Computed values

Al$_3$InP$_3$As (Amm2, no. 38) by r²SCAN => atomic volume 22.3 Å³ per atom
NbW3Mo2C3 (P3m1) by r²SCAN => calculated band gap 0.00 eV
Zn$_2$La$_3$Ge (P4/mmm, no. 123) by optB88-vdW => electronic DOS in a window of about ±0.2 eV centered on the Fermi energy 1.043 states/eV per atom
Sc$_2$TeS (P6$_3$/mmc, no. 194) by LDA => electronic DOS in a window of about ±0.2 eV centered on the Fermi energy 0.303 states/eV per atom
L12 PbPt$_3$ (Pm$\bar{3}$m, no. 221) by HSE06 (remark: without LO-TO splitting) => maximum zone-center phonon frequency (no LO-TO splitting) 156 cm-1
PbZnTi$_2$ (P4/mmm, no. 123) by HSE06 => bulk elastic modulus 109 GPa
Cu$_2$O$_3$ (Fdd2, no. 43) by PET-OMAD-S (machine-learned potential) (remark: without LO-TO splitting) => maximum zone-center phonon frequency (no LO-TO splitting) 617 cm-1
ZnHg$_2$CdS$_4$ (R3m, no. 160) by GGA-PBEsol => atomic volume 23.6 Å³ per atom